ordered InSe<sub>0.5</sub>S<sub>0.5</sub> (Pmn2<sub>1</sub>, no. 31), +1.6% biaxial strain in the (001) plane by r²SCAN => harmonic mean of the directional hole effective masses 0.655 m_0, E<sub>strained</sub> − E<sub>unstrained</sub> 1.991 meV per atom, mean biaxial stress (tension positive) 0.783 GPa
Sc<sub>3</sub>Y<sub>2</sub>Al<sub>3</sub>N<sub>8</sub> (Cm, no. 8), on the lattice of Sc3In2Al3N8 by LDA => harmonic mean of the directional hole effective masses 0.460 m_0
SiC (P3m1, no. 156), at 4.5 GPa by PBE+D3 => harmonic mean of the directional hole effective masses 0.582 m_0 [expt.: SiC (4H, P63mc) at ambient pressure: hole mass 1 m_e (density-of-states)]
Mg<sub>2</sub>SnSiP<sub>4</sub> (C2, no. 5) by PBE => harmonic mean of the directional hole effective masses 0.339 m_0